{"formula": "FeZrSbO6", "sg": "P312", "xc": "HSE06 hybrid DFT", "theoretical Eg (direct) [eV]": 3.70, "calculated density [g cm⁻³]": 5.87, "formation energy with respect to competing phases [meV/atom]": 51}
{"formula": "tetragonal GaCd2CuTe4", "sg": "I-42m, no. 121", "xc": "HSE06+D3", "theoretical Eg (direct) [eV]": 1.51, "theoretical SOC-corrected band gap [eV]": 1.23, "calculated density [g cm⁻³]": 6.06, "formation energy with respect to competing phases [meV/atom]": 22}
{"formula": "monoclinic MgMnTiP3O12", "sg": "Cc, no. 9", "xc": "r2SCAN+U", "theoretical Eg (direct) [eV]": 1.16}
{"formula": "argyrodite GaAg9Se6", "sg": "P213, no. 198", "xc": "HSE06 hybrid DFT", "theoretical Eg (direct) [eV]": 0.66, "theoretical SOC-corrected band gap [eV]": 0.60}